Simulation summary

formula  space group  theory  remark  density of states within about 0.4 eV of the Fermi level [states/eV per atom]
monoclinic SnSi2 (tin silicide)  Cm  DFT (r2SCAN)  doubtful  0.062